DFT results

PBEsol on HSE06 bands+SOC gives r-BN (R3m) a μh in the basal plane at room temperature of 207.3 cm²/Vs, a hole mobility μh along [001] at room temperature of 27.90 cm²/Vs, a mean μp within the strained plane at room temperature of 207.3 cm²/Vs and a μh (300 K, perpendicular to the strained plane) of 27.90 cm²/Vs. Measurements on BN (cubic, F-43m) find a hole mobility of 500 cm²/(V s) (300 K, p-type, acceptor concentration 5e18 cm-3), a hole mobility of 500 cm²/(V s) (300 K) and a hole mobility of 500 cm²/(V s) (5e+18 carriers per cm³, Hall mobility, p-type).

PBEsol on HSE06 bands+SOC gives tetragonal InAlN2 (No. 122) a μh in the basal plane at room temperature of 32.26 cm²/Vs, a hole mobility μh along [001] at room temperature of 53.92 cm²/Vs, a hole mobility along the stress direction at room temperature of 53.92 cm²/Vs and a mean transverse hole mobility μh (⊥ loading axis, T = 300 K) of 32.26 cm²/Vs.

PBEsol on HSE06 bands+SOC predicts that trigonal B3PAsSb (No. 156) has a μh in the basal plane at room temperature of 2925 cm²/Vs, a hole mobility μh along [001] at room temperature of 767.1 cm²/Vs, a hole mobility along the stress direction at room temperature of 767.1 cm²/Vs and a mean transverse hole mobility μh (⊥ loading axis, T = 300 K) of 2925 cm²/Vs.

PBEsol on HSE06 bands+SOC gives rhombohedral GaAlN2 (No. 160) a μh in the basal plane at room temperature of 89.87 cm²/Vs, a hole mobility μh along [001] at room temperature of 16.90 cm²/Vs, a hole mobility along the stress direction at room temperature of 89.87 cm²/Vs and a mean transverse hole mobility μh (⊥ loading axis, T = 300 K) of 53.39 cm²/Vs. Measurements on Al0.5Ga0.5N (alloy, wurtzite, P63mc) find a hole mobility of 2.7 cm²/(V s) (film, 2.2e+17 carriers per cm³, p-type, Mg-doped, on AlN/sapphire template).

PBEsol on HSE06 bands+SOC predicts that hexagonal YTeH (No. 187) has a μh in the basal plane at room temperature of 712.0 cm²/Vs, a hole mobility μh along [001] at room temperature of 194.7 cm²/Vs, a hole mobility along the stress direction at room temperature of 194.7 cm²/Vs and a mean transverse hole mobility μh (⊥ loading axis, T = 300 K) of 712.0 cm²/Vs.

PBEsol on HSE06 bands+SOC gives trigonal Al3PAs2 (No. 156) a μh in the basal plane at room temperature of 317.6 cm²/Vs, a hole mobility μh along [001] at room temperature of 71.36 cm²/Vs, a mean μp within the strained plane at room temperature of 317.6 cm²/Vs and a μh (300 K, perpendicular to the strained plane) of 71.36 cm²/Vs.